Within r2SCAN+rVV10, the reaction Hf(NEtMe)4 → C12H31HfN4* + H* (by C-H scission; Hf(NEtMe)4 = tetrakis(ethylmethylamido)hafnium) at a full inhibitor layer of bis(dimethylamino)dimethylsilane (bound by SiMe2(NMe2)2 → SiC4H12N* + C2H6N*; 1.3 per nm²) on bare W(110) (1.48 nm² cell) (remark: an unconfirmed saddle) is found to have an atoms-in-molecules (AIM) charge of the reacting W atom at the transition state of 0.03 e, an atoms-in-molecules (AIM) charge of the reacting C atom at the transition state of 0.46 e and an atoms-in-molecules (AIM) charge of the reacting H atom at the transition state of -0.33 e.